First-principles data

Crystal	Space group	Functional	Result
TaWMo	Fmm2	r2SCAN	E_form -0.08 eV/atom
Ba2ZnAs2	Ibam, no. 72	HSE06	theoretical band gap E_g 1.21 eV
Bi7Al16NbSe32	I4, no. 79	r2SCAN	E_form -0.85 eV/atom
Sr2Pt2Cu	Immm	r2SCAN	E_form -0.72 eV/atom